1. stannite Cu2HgSnTe4, P substitutional on Te (P(Te)), 1 in 16: SG4 (remark: doubtful: it includes the strain energy of another functional's geometry) substitutional energy 0.4 eV
2. fcc rhodium metal, substitutional Co (Co(Rh)), 1 in 27: HSE06 (remark: doubtful: it includes the strain energy of another functional's geometry) substitutional energy -0.4 eV
3. CaYAuSeTe2 in Cmcm, Hg substitutional on Au (Hg(Au)), 1 in 6: r²SCAN+rVV10 substitutional energy 1.0 eV
4. NiSi2 (nickel disilicide) in Fm-3m, Mg substitutional on Si (Mg(Si)), 1 in 32: PET-MAD-S 1.6 (machine-learned potential) substitutional energy -0.5 eV
5. WGe2 (tungsten digermanide) in I4/mmm, Bi substitutional on W (Bi(W)), 1 in 9: PBEsol substitutional energy 4.2 eV
6. rhombohedral Bi2Te3 in R-3m, Se substituting for Te (6-fold site), 1 in 21: PET-MAD-S 1.6 (machine-learned potential) (remark: doubtful: it includes the strain energy of another functional's geometry) substitutional energy -0.2 eV
7. Mg6RhAg in C2/m, Au substituting for Mg (13-fold site), 1 in 24: r2SCAN substitutional energy -0.4 eV
8. La2Zr2O7 (lanthanum zirconate) in Fd-3m, Lu substitutional on La (Lu(La)), 1 in 8: HSE06 substitutional energy 0.3 eV